* Pt (111), bare, reaction C5H14NSi* → CH2* + C4H12NSi* at a full inhibitor layer of (dimethylamino)trimethylsilane (bound by SiMe3(NMe2) → SiC5H14N* + ½ H2; 1.8 per nm²), 1.67 nm² cell: RPBE//r2SCAN+rVV10 (remark: r2SCAN+rVV10 missed its lab check on layers' densities and losses; the products may lie far above their lowest places) reaction energy before product desorption 0.26 eV
* bare W(110), HfI4 adsorbed on a full inhibitor layer of aniline (bound by aniline → C6H6N* + ½ H2; 2.7 per nm²), less one molecule per cell,, 1.48 nm² cell: transition-state theory on r2SCAN+rVV10 (remark: not checked against measurements; with estimated vibrations) E_a(molecular desorption, 250 °C) in the Arrhenius rate law 2.68 eV, log₁₀ of the Arrhenius prefactor for desorption of the intact molecule, in s⁻¹, at 250 °C 18.8, log10 of the molecular desorption rate constant in s⁻¹ at 150 °C -13.2, log10 of the molecular desorption rate constant in s⁻¹ at 250 °C -7.1, log10 of the molecular desorption rate constant in s⁻¹ at 350 °C -2.9
* Cu (111), bare, reaction RuO4 → RuO3* + O* at a full inhibitor layer of butyl(dimethylamino)dimethylsilane (bound by SiMe2(nBu)(NMe2) → SiC8H20N* + ½ H2; 1.3 per nm²), less one molecule per cell,, 1.48 nm² cell: r2SCAN+rVV10 Bader charge on the reacting Ru atom in the transition state 1.45 e, Bader charge on the reacting O atom in the transition state -1.02 e
* O-precovered Mo(110) (θ = 0.5 ML, threefold hollows, 2×1 structure), tricarbonyl(trimethylenemethane)ruthenium adsorbed on a full inhibitor layer of aniline (bound by aniline → C6H6N* + ½ H2; 3.9 per nm²), 1.82 nm² cell: r2SCAN+rVV10 d(O_mol···H_inh), shortest 2.32 Å, height of the precursor's Ru relative to the undisturbed layer's topmost non-H atom 2.4 Å
* bare (100) face of TiN, reaction Mo(CO)6 → Mo(CO)5* + CO* at a full inhibitor layer of benzotriazole (bound by benzotriazole → C6H4N3* + ½ H2; 5.0 per nm²), less one molecule per cell,, 1.78 nm² cell: rev-vdW-DF2//r2SCAN+rVV10 (remark: not checked against measurements; a structure isn't fully relaxed) reaction energy before product desorption, relative to the separated reactants 1.88 eV
* clean Si0.5Ge0.5(100)-p(2×2) with buckled dimers, reaction Si3H8 → SiH2(SiH3)* + SiH3*, 1.22 nm² cell, gas at 10 Pa: transition-state theory on optB88-vdW//r2SCAN+rVV10 (remark: r2SCAN+rVV10 missed its lab check on sticking probabilities; a higher saddle may lie on the way; a lower path may exist; an unconfirmed saddle; one random arrangement of the alloy; with estimated vibrations) log10 of the surface reaction rate constant relative to the adsorbed state, k in s⁻¹, T = 250 °C 7.9
* hydroxylated m-ZrO2(-111) with 4.5 bridging OH/nm², reaction O-H* + HfCp2Cl2 → O-Hf(C5H5)Cl2* + CpH (HfCp2Cl2 = dichlorobis(cyclopentadienyl)hafnium), 1.33 nm² cell, gas at 10 Pa: transition-state theory on HSE06-D3(BJ)//r2SCAN+rVV10 (remark: r2SCAN+rVV10 missed its lab check on sticking probabilities; a higher saddle may lie on the way; a lower path may exist; includes a rearrangement of the surface; other bonds change too) log10 of net reaction events per site per second at 150 °C, disregarding competing reactions 2.1, log10 of net reaction events per site per second at 250 °C, disregarding competing reactions 3.9, log10 of net reaction events per site per second at 350 °C, disregarding competing reactions 4.0, log10 of net reaction events per site per second at 450 °C, disregarding competing reactions 4.0
* amorphous MoO3 with 4.1 OH per nm² (a model of molybdenum's native oxide), carrying the product of O-H* + Ru(acac)2(CO)2 → O-Ru(acac)(CO)2* + Hacac, H2 adsorbed, 1.46 nm² cell: rev-vdW-DF2//r2SCAN+rVV10 (remark: not checked against measurements; one patch of a glass that a learned potential made; the precursor's own reaction is doubtful) E_ads of the molecule (negative = bound) -0.04 eV
* non-crystalline Si3N4 with 4.3 surface NH2 and 4.3 surface NH per square nanometer, bis(1-dimethylamino-2-propoxo)nickel adsorbed, 2.33 nm² cell, gas at 10 Pa: transition-state theory on r2SCAN+rVV10 (remark: not checked against measurements; a lower, reacted state exists; one patch of a glass that a learned potential made; the slab has a lower form) log10 of the equilibrium fractional coverage by the intact molecule at 250 °C, ignoring reactions -4.1
* Ru (0001), bare, reaction Ru(PhEt)(Et-chd) → Ru(PhEt)* + Et-chd* (Ru(PhEt)(Et-chd) = (1-ethyl-1,4-cyclohexadiene)(ethylbenzene)ruthenium) at a full inhibitor layer of (dimethylamino)trimethylsilane (bound by SiMe3(NMe2) → SiC5H14N* + ½ H2; 1.9 per nm²), 1.57 nm² cell, gas at 10 Pa: transition-state theory on r2SCAN+rVV10 (remark: not checked against measurements; from a constrained structure, not a true saddle; the inhibitors move aside, over an unknown barrier; with estimated vibrations) Arrhenius activation energy E_a with the adsorbed state as initial state, T = 250 °C 2.68 eV, log10 of the surface reaction rate constant relative to the adsorbed state, k in s⁻¹, T = 250 °C -10.8
* clean NiSi(010) (Pnma setting, b the shortest axis), reaction MoCl5 → MoCl4* + Cl* at a full inhibitor layer of butanethiol (bound by BuSH → C4H9S* + H*; 4.4 per nm²), less one molecule per cell,, 1.13 nm² cell, gas at 10 Pa: transition-state theory on optB88-vdW//r2SCAN+rVV10 (remark: not checked against measurements; an unconfirmed saddle; the reference layer relaxed to a lower form; the slab has a lower form; with estimated vibrations) Arrhenius activation energy E_a with the adsorbed state as initial state, T = 400 °C 0.22 eV, log10 of the surface reaction rate constant relative to the adsorbed state, k in s⁻¹, T = 400 °C 11.6, log10(k_rev/s⁻¹) at 400 °C 12.5, log10 of the forward rate per site in s⁻¹ at 400 °C, ignoring the reverse reaction 4.1
* Co (0001), bare, reaction C2H5O* + H2 → EtOH + H* at a full inhibitor layer of ethanol (bound by EtOH → C2H5O* + ½ H2; 5.4 per nm²), 1.47 nm² cell, gas at 10 Pa: transition-state theory on rev-vdW-DF2//r2SCAN+rVV10 (remark: r2SCAN+rVV10 missed its lab check on layers' densities and losses; a bond of the adsorbed molecule is much longer than in the gas; the loss may only thin the layer) log10 of net reaction events per site per second at 150 °C, disregarding competing reactions -3.7, log10 of net reaction events per site per second at 250 °C, disregarding competing reactions -2.4, log10 of net reaction events per site per second at 350 °C, disregarding competing reactions -1.6, log10 of net reaction events per site per second at 450 °C, disregarding competing reactions -0.9
* a-SiO2 with a surface OH coverage of 4.1 per nm², reaction [C8H17O3P]H* + Ru(EtCp)2 → [C8H17O3P]Ru(EtCp)* + EtCpH (Ru(EtCp)2 = bis(ethylcyclopentadienyl)ruthenium) at a full inhibitor layer of octylphosphonic acid (bound by OctPO3H2 + OH* → PC8H18O3* + H2O; 4.1 per nm²), less one molecule per cell,, 1.45 nm² cell, gas at 10 Pa: transition-state theory on optB88-vdW//r2SCAN+rVV10 (remark: not checked against measurements; a higher saddle may lie on the way; from a constrained structure, not a true saddle; one patch of a glass that a learned potential made; the reference layer relaxed to a lower form; the slab has a lower form; with estimated vibrations) Arrhenius activation energy E_a with the adsorbed state as initial state, T = 250 °C 2.95 eV, log10 of the surface reaction rate constant relative to the adsorbed state, k in s⁻¹, T = 250 °C -17.4, log10(k_rev/s⁻¹) at 250 °C 7.9
* Si(110), with one H on each top Si atom, reaction Si-H* + HfCp(NMe2)3 → Si-Hf(C5H5)(NMe2)2* + HNMe2 (HfCp(NMe2)3 = (cyclopentadienyl)tris(dimethylamido)hafnium), 1.25 nm² cell: HSE06-D3(BJ)//r2SCAN+rVV10 (remark: r2SCAN+rVV10 missed its lab check on barriers; a higher saddle may lie on the way) activation barrier relative to the adsorbed state 0.64 eV, transition-state level, with the zero of energy at the separated reactants -0.09 eV
* Rh (111), bare, reaction [C5H14NSi]* + Hf(NMe2)4 → NMe2* + [C5H14NSi]Hf(NMe2)3* (Hf(NMe2)4 = tetrakis(dimethylamido)hafnium) at a full inhibitor layer of (dimethylamino)trimethylsilane (bound by SiMe3(NMe2) → SiC5H14N* + ½ H2; 2.0 per nm²), 0.99 nm² cell, gas at 10 Pa: transition-state theory on optB88-vdW//r2SCAN+rVV10 (remark: not checked against measurements; from a constrained structure, not a true saddle; its electronic state is in doubt; r2SCAN+rVV10's magnetism here may be an artefact; with estimated vibrations) log10 of the surface reaction rate constant relative to the adsorbed state, k in s⁻¹, T = 250 °C -29.5
* a-HfO2 with 6.7 F/nm², tricarbonyl(trimethylenemethane)ruthenium adsorbed on a full inhibitor layer of aniline (bound by aniline → aniline*; 3.3 per nm²), 1.19 nm² cell: rev-vdW-DF2//r2SCAN+rVV10 (remark: not checked against measurements; one patch of a glass that a learned potential made; the slab has a lower form) E_ads of the molecule (negative = bound) -0.52 eV